Calculated properties

elementary step AlCl3F* → AlCl2F* + Cl* at the Al/Rh-terminated (110) surface of RhAl | optB88-vdW//rev-vdW-DF2 (remark: the same calculation in rev-vdW-DF2 missed its lab check) | activation barrier from the adsorbed reactant 0.52 eV
amorphous In-Ga-Zn-O (In:Ga:Zn = 3:1:2), O atom (bonded to 1 In and 2 Ga; 2.74 Å from the defect) at an O vacancy holding two H (charge +2; as one H on metal and a hydroxyl; the missing O was bonded to 2 In and 1 Ga; nearest metals Ga at 1.8 Å, In at 2.2 Å, In at 2.4 Å, Ga at 3.4 Å and Zn at 3.5 Å) | HSE06 on r2SCAN geometries (remark: such values missed their lab check; a learned potential made the glass) | quadrupole coupling C_Q of ¹⁷O 4.65 MHz
NH3* → NH2* + H* on Ir(111) at a MeCp precoverage of 1.2 nm⁻², simulation cell of 1.61 nm² in the surface plane | optB88-vdW//rev-vdW-DF2 (remark: not checked against measurements) | reaction energy (each species adsorbed separately) 0.35 eV
GaN in P63mc, wurtzite structure, under a constant hydrostatic pressure of 8 GPa, in shear on (0001) along [1-100], other stresses relaxed, stress and strain counted from the hydrostatic state | r²SCAN | volume change (at 21% shear strain) -1.1 % | volume change (at 24.5% shear strain) -1.7 % | volume change (at 28% shear strain) -2.3 % | volume change (at 31.5% shear strain) -2.9 % | volume change (at 35% shear strain) -3.6 %
non-crystalline InGaZnO4, In atom (bonded to 5 O and 1 H; to 6 O without the defect; 2.34 Å from the defect) at an O vacancy holding one H (charge +1; as H on metal; the missing O was bonded to 3 In and 1 Zn; nearest metals Zn at 1.8 Å, In at 2.2 Å, In at 2.3 Å, In at 2.5 Å and Zn at 3.0 Å) | r²SCAN (remark: such values missed their lab check, which had only other elements; a learned potential made the glass) | quadrupole coupling C_Q of ¹¹⁵In -222 MHz | field-gradient asymmetry η 0.24
polar o-ZrO2 co-doped on the cation sublattice with Gd (3.12%) and Ta (3.12%), fully relaxed, single Zr30GdTaO64 SQS | LDA (remark: not checked against measurements) | mean optical permittivity 5.50
hydroxylated α-Al2O3(0001), with 15.3 bridging OH per nm², F atom (bonded to Zr; accepting an H bond from O; one of 3 alike) of intact adsorbed ZrF4, coverage 0.73 per nm² | r2SCAN ΔSCF on r2SCAN+rVV10 geometries (remark: not checked against measurements) | core-level F 1s binding-energy shift (relative to F bonded to Zr in gaseous ZrF4) -4.09 eV | initial-state part of the F 1s shift (relative to F bonded to Zr in gaseous ZrF4) -2.98 eV | final-state (screening) part of the F 1s shift (relative to F bonded to Zr in gaseous ZrF4) -1.11 eV
As_S point defect in suspended monolayer 1T-PtS2 | HSE06 | highest stable charge 1 e | lowest stable charge -1 e
an O vacancy holding one H in amorphous In-Ga-Zn oxide (In:Ga:Zn = 1:2:1), charge 0, with H bonded to Zn at 1.64 Å, Zn at 1.73 Å, and 2.76 Å from the nearest O | r²SCAN (remark: a learned potential made the glass) | Bader charge of H -0.42 e
Si-C bond breaking in the Si(OH)3-CH2SiH3 model cluster for SiC or SiCO (etch species: NH2O⁻, solvent: water), 3 additional explicit water molecules, 1 M etchant, associative mechanism | ωB97M-V/C-PCM//B3LYP-D4 (remark: this method missed its lab check; the change with temperature is unreliable; B3LYP-D4 and ωB97M-V disagree, so the saddle may be misplaced) | log10 of the Eyring rate per bond in s⁻¹ (80 °C, 1 mol/L of etchant) -5.8
gaseous Ta(NEt)Br3⁻, doublet, anion of: tribromo(ethylimido)tantalum | ωB97X-D3(BJ) | Hirshfeld charge on the Ta atom 0.36 e | Hirshfeld charge on the ethylimido ligand -0.38 e | least positive Hirshfeld charge on one Br atom -0.35 e | most positive Hirshfeld charge on one Br atom -0.29 e | Hirshfeld spin population on the Ta atom 0.82 | Hirshfeld spin population on the ethylimido ligand -0.02
gaseous SiF3I, name: trifluoroiodosilane | ωB97M-V//ωB97X-D3(BJ) | I 5p share of the orbital emptied by vertical ionization 94 % | root-mean-square radius of the orbital emptied by vertical ionization 1.5 Å
decomposition of surface-bound N2 to 2 surface-bound nitrogen atoms on the Ru(10-11) facet | harmonic transition-state theory on r2SCAN+rVV10//rev-vdW-DF2 (remark: the same calculation in rev-vdW-DF2 missed its lab check on barriers) | log10 of the forward rate constant in s⁻¹ (200 °C) 3.8 | log10 of the forward rate constant in s⁻¹ (300 °C) 5.4 | log10 of the forward rate constant in s⁻¹ (400 °C) 6.6 | log10 of the backward rate constant in s⁻¹ (300 °C, per site at unit coverages) -8.9 | log10 of the reaction probability per collision from the gas (300 °C) -2.0
α-quartz germanium(IV) oxide in P3_121, no. 152, N_O defect, charge 0, spin 1/2, about C1 symmetry, nucleus: O with 2 Ge at 1.74 Å, 2.96 Å from the atom with the most spin | PBEsol on HSE06 geometries | isotropic ¹⁷O hyperfine coupling a -4.48 MHz | axial ¹⁷O hyperfine coupling b (A∥ = a + 2b) -1.90 MHz | quadrupole coupling eQVzz/h of ¹⁷O -7.39 MHz | net spin on the atom (in its Voronoi cell) 0.011 electrons
gaseous ZrCl2I⁺, singlet, cation of: dichloroiodozirconium | ωB97X-D3(BJ) | Hirshfeld charge on the Zr atom 0.93 e | Hirshfeld charge on each Cl atom -0.03 e | Hirshfeld charge on the I atom 0.13 e
w-Al0.67Sc0.33N:Ga with Ga at 8.33% of cation sites, (0001) layer biaxially strained by -2%, one Al28Sc16Ga4N48 quasirandom cell, no configurational averaging | r²SCAN (remark: the same calculation in r2SCAN+rVV10 missed its lab check) | electromechanical coupling kt² 8.9 %
aqueous cleavage of the Si-O bond of Si(CH2SiH3)(OH)2-OSiH3 (a cluster model of a low-k film or a silane's monolayer) by H3PO4, 3 additional explicit water molecules, 1 M etchant, associative mechanism | LC-ωPBE-D3(BJ)/SMD//B3LYP-D4 (remark: this method missed its lab check) | Gibbs energy of the product complex relative to the separated reactants (25 °C) 20.0 kJ/mol
Rh(211) with adsorbed PFO | rev-vdW-DF2 | shortest bond from adsorbate O to surface Rh 2.12 Å | shortest bond from adsorbate P to surface Rh 2.24 Å | O-P bond length within the adsorbate 1.57 Å | P-F bond length within the adsorbate 1.60 Å
GaEt3 adsorbed on bare Si(100), with buckled dimers (p(2×2)), undissociated, 0.85 molecules/nm² | r2SCAN+rVV10 (remark: at best metastable, as a reacted form is lower in r2SCAN+rVV10) | net Bader charge on the adsorbate -0.17 e | vacuum level shift on adsorption -0.24 eV
3C-carborundum in F-43m, no. 216, V_C–H_i, 3C polytype, charge 0, spin 1/2, about C2v symmetry, nucleus: Si with 4 C at 1.87 to 1.89 Å, 3.0 Å from the atom with the most spin, mean of 4 alike | PBEsol on HSE06 geometries (remark: another electronic state than HSE06's) | net spin on the atom (in its Voronoi cell) 0.007 electrons
O at the Σ9 (111)/(-1-15)[1-10] asymmetric tilt grain boundary in fcc Cu, one solute atom per 1.00 nm² | GGA-PBEsol (remark: only its sign in r2SCAN was checked against measurements) | Rice-Wang change in the work of separation per solute atom (negative if embrittling) (solute left where the cleavage finds it) -1.32 eV
LuCuSn in P63mc, r2SCAN structure | r2SCAN + Boltzmann transport with a constant relaxation time (remark: this method missed its lab check on Hall coefficients for a constant mean free path; the mean Hall coefficient's sign depends on the scattering that is assumed; so anisotropic that a polycrystal's value can lie far from the mean) | ordinary weak-field Hall coefficient at 295 K (negative if electron-like) (field along a) 16.3 ×10⁻¹⁰ m³/C | ordinary weak-field Hall coefficient at 295 K (negative if electron-like) (field along c) 27.2 ×10⁻¹⁰ m³/C | ordinary weak-field Hall coefficient at 295 K (negative if electron-like) (averaged over directions) 19.9 ×10⁻¹⁰ m³/C
BCl2⁻ + BCl2 channel of DEA to gaseous B2Cl4, parent molecule: diboron tetrachloride | ωB97M-V//ωB97X-D3(BJ) (remark: not checked against measurements) | thermochemical threshold energy at 0 K 2.99 eV
non-crystalline In2O3, O atom (neighbours In at 2.13 Å (which has 6 O), In at 2.13 Å (5 O), In at 2.21 Å (6 O), In at 2.31 Å (5 O); 2.99 Å from the defect) at an O vacancy holding one H (charge +1; as H on metal; the missing O was bonded to 4 In; nearest metals In at 2.2 Å, In at 2.2 Å, In at 2.4 Å, In at 2.6 Å and In at 3.6 Å) | r²SCAN (remark: not checked against measurements; a learned potential made the glass; includes a lasting rearrangement of the glass; without the cell's charged background, about 0.2 eV higher per unit of positive charge; with the core hole its sign may differ) | initial-state O 1s binding-energy shift (relative to its element's mean in the defect-free film) -0.05 eV | initial-state O 1s binding-energy shift (relative to the same atom without the defect) 0.67 eV